DFT results

| crystal | space group | case | functional | remark | magnetization M [μB/atom] |
|---|---|---|---|---|---|
| Mn3FeAl2B4 | Cm | - | PBEsol | - | 0.27 |
| tetragonal CuCeOTe | P4/nmm, tetragonal | - | HSE06 | - | 0.25 |
| Ti2NbVO8 | Imm2 | (100) surface, 9.8 Å film | r²SCAN | - | 0.17 |
| cubic RhFe4Cr | F-43m, cubic | - | HSE06 | - | 2.72 |
| monoclinic Pt4VS3Se7 | Cm, monoclinic | 2D sheet, 2 layers | r²SCAN | - | 0.07 |
| CuCoRu | - | thin (10-10)-oriented layer, about 9 Å thick | PBEsol | - | 0.60 |
| cubic CdMn4Ta | F-43m, cubic | - | PBEsol | - | 0.37 |
| (100)-oriented orthorhombic Pt3Fe2 surface | Fdd2, orthorhombic | 6.9 Å film | LDA | - | 1.45 |
| (010)-oriented orthorhombic Fe11Si surface | Cmmm, orthorhombic | 5.9 Å film | r²SCAN | - | 2.49 |
| orthorhombic Ag3Cu3Ti4 | Amm2, orthorhombic | - | HSE06 | not the ground state | 0.39 |
| hexagonal Mn2Ge | P6_3/mmc, hexagonal | - | PBEsol | - | 1.35 |
| (010)-oriented orthorhombic Pd7Fe2 surface | Fmmm, orthorhombic | 11.3 Å film | r²SCAN | - | 1.04 |
| IrF4 | Fdd2 | (100) surface, 14.0 Å film | HSE06 | - | 0.33 |
| Sr2Cu2CoO2S2 | I4/mmm | - | HSE12 | - | 0.33 |
| monoclinic Mn2Li3NaBr4Cl4 | Pm, monoclinic | - | PBEsol | - | 0.71 |
| rhombohedral NiCoRu2 | R-3m, rhombohedral | - | HSE06 | - | 1.32 |